amorphous 2:3:1 indium-gallium-zinc oxide, In atom (bonded to 5 O; 3.39 Å from the defect) at interstitial H (charge +1; as a hydroxyl; nearest metals Ga at 2.4 Å, Ga at 2.5 Å, In at 2.7 Å, Ga at 2.9 Å and Ga at 3.0 Å) by HSE06 on r²SCAN geometries (remark: such values missed their lab check, which had only other elements; a learned potential made the glass) -> QCC C_Q for In-115 -53 MHz
amorphous In-Zn mixed oxide with a molar In-to-Zn ratio of 5:1, In atom (bonded to 7 O; 3.78 Å from the defect) at an O vacancy (charge 0; the missing O was bonded to 3 In and 1 Zn; nearest metals In at 2.1 Å, Zn at 2.1 Å, In at 2.1 Å, In at 2.4 Å and In at 3.8 Å) by HSE06 on r²SCAN geometries (remark: such values missed their lab check, which had only other elements; a learned potential made the glass; it may ionize in a larger cell) -> QCC C_Q for In-115 -268 MHz
amorphous 3:2:1 indium-gallium-zinc oxide, In atom (bonded to 5 O; to 6 O without the defect; 2.14 Å from the defect) at an O vacancy (charge 0; the missing O was bonded to 3 In and 1 Ga; nearest metals In at 1.9 Å, In at 2.1 Å, In at 2.4 Å, Ga at 2.4 Å and Ga at 3.7 Å) by LAK on r²SCAN geometries (remark: such values missed their lab check, which had only other elements; a learned potential made the glass; it may ionize in a larger cell) -> QCC C_Q for In-115 220 MHz
amorphous In-Ga mixed oxide with a molar In-to-Ga ratio of 1:2, In atom (bonded to 6 O; 3.86 Å from the defect) at an O vacancy holding two H (charge 0; as two H on metals; the missing O was bonded to 3 Ga; nearest metals Ga at 1.9 Å, Ga at 2.3 Å, Ga at 2.7 Å, Ga at 3.0 Å and Ga at 3.3 Å) by DFT (r2SCAN) (remark: such values missed their lab check, which had only other elements; a learned potential made the glass; includes a lasting rearrangement of the glass) -> QCC C_Q for In-115 205 MHz, quadrupolar asymmetry 0.53